DFT results

1. K3GaH6 in #225: HSE06 hybrid DFT formation energy -0.1 eV per atom
2. Be2SnSiSb2As2 in P1: r2SCAN+SOC (remark: doubtful: it includes the strain energy of another functional's geometry) formation energy -0.1 eV per atom
3. ZrTa2C in #65: GGA-PBEsol formation energy -0.4 eV per atom
4. Pd2AgAuSb8 in #139: SevenNet-l3i5 (machine-learned potential) formation energy -0.1 eV per atom
5. Si8C2SnGe5 in Fmm2: GGA-PBEsol formation energy 0.3 eV per atom
6. Ga2AlP3 in #21: HSE06 hybrid DFT formation energy -0.6 eV per atom
7. LaVO4 in I41/a: r2SCAN meta-GGA formation energy -3.3 eV per atom
8. Hf3TiTe8 in R-3m: r2SCAN+D3(BJ) formation energy -0.9 eV per atom
9. Y2C in #164: MACE-MPA-0 (machine-learned potential) formation energy -0.3 eV per atom
10. Zr2Sn in I4/mmm: GAM (remark: doubtful: it includes the strain energy of another functional's geometry) formation energy -0.4 eV per atom
11. Cu2CdGeSe2Te2 in #42: OFR2 (remark: doubtful: it includes the strain energy of another functional's geometry) formation energy -0.3 eV per atom
12. Sc6Ru5Co in #71: vdW-DF-cx (remark: doubtful: it includes the strain energy of another functional's geometry) formation energy -0.5 eV per atom
13. ZrSn3S4Se4 in #12: GGA-PBEsol formation energy -0.6 eV per atom
14. LaCrCl5F in #107: HSE06 hybrid DFT formation energy -2.2 eV per atom
15. NaZr2AsTe2 in R-3m: PET-OMat-S (machine-learned potential) formation energy -1.1 eV per atom
16. Sc2MoMn in #99: r2SCAN meta-GGA (remark: doubtful: the reference from which the result counts may be unsound) formation energy 0.1 eV per atom